Computed values

Task: estimate the r2SCAN result for NiCu2Hg (P4/mmm).
Answer: N(E) within ~0.2 eV of EF 0.296 states/eV per atom and avg. Fermi velocity vF 5.810 10⁵ m/s